Simulation summary

We ran r2SCAN meta-GGA on Bi$_2$CdGeO$_6$ [#60] and found that its field gradient Vzz (Ge) is -3.05 ×10²¹ V/m², its field gradient's asymmetry (Ge) is 0.70, its quadrupole coupling size (Ge) is 14.4 MHz and its highest NQR line (Ge) is 2.31 MHz.
When LaHfZn$_{17}$ [#160] is calculated with r2SCAN meta-GGA, the quadrupole coupling size (Hf) is 207 MHz and the highest NQR line (Hf) is 44.4 MHz.
We ran HSE06 hybrid DFT on TlCuRuCl$_6$ [#4] and found that its calculated band gap is 1.41 eV.
When Na3InBi2 [P21/c] is calculated with r2SCAN+rVV10, the mean Bader basin volume (Na) is 11.1 Å³, the mean Bader basin volume (In) is 30.2 Å³ and the mean Bader basin volume (Bi) is 57.2 Å³.